Calculated properties

- tungsten molybdenum telluride W3MoTe8 (space group Pm, no. 6), at 1.5 GPa: PBE+D3(BJ) volume per atom 23.9 Å³/atom
- Au2Cl3P3Ta2 (space group Amm2, no. 38): PBE volume per atom 19.6 Å³/atom